When the (10-11) surface of Hf2S [P63/mmc] (8.4 Å film) is calculated with r2SCAN, the DOS within ~0.2 eV of E_F is 0.693 states/eV per atom.

We ran PET-MAD-S 1.6 (machine-learned potential) on an In dopant on a Ga site (12-fold site) in Ga12PtY4 [Im-3m, cubic] (1/24 substitution) and found that its substitutional energy is 0.4 eV.

We ran HSE06 on a Ta dopant on a Ni site in NiBa3O4 [R-3c, rhombohedral] (1/4 substitution) and found that its calculated ε(lowest unoccupied) − ε(highest occupied) is 1.007 eV, its net spin magnetization integrated over the cell is 5 μ_B and its maximum local spin moment is 1.536 μ_B.

We ran PBEsol on ordered Mg0.25Zn0.75S0.5Te0.5 [Cm, monoclinic] and found that its lattice parameter along the a axis is 7.054 Å, its lattice parameter b is 4.077 Å, its c-axis lattice parameter is 13.82 Å, its theoretical density is 4.579 g cm⁻³, its average nearest-neighbour interatomic distance is 2.444 Å and its average distance between Mg and its 4 nearest neighbours is 2.701 Å.

We ran LDA on an Y dopant on a Zr site (site 1 of 2) in Co3ZrB2 [R-3m, rhombohedral] (1/6 substitution) (remark: doubtful: it includes the strain energy of another functional's geometry) and found that its substitutional energy is 0.7 eV.

When Ca2AsH (100) [P4/nmm, tetragonal] (6.5 Å slab) is calculated with LDA, the ionization potential (IP) is 3.5 eV.

When an In dopant on a Tl site (site 1 of 2) in Tl2LaRbI6 [R3, rhombohedral] (1/6 substitution) is calculated with PBEsol, the calculated largest gap near E_F is 2.395 eV and the calculated ε(lowest unoccupied) − ε(highest occupied) is 2.395 eV.

When Ce2O2S [P-3m1] is calculated with PBEsol (remark: doubtful: the average over energy may be far from the value at the Fermi level itself, and can even change the other way), the spin polarisation near the Fermi level is 84.27 %.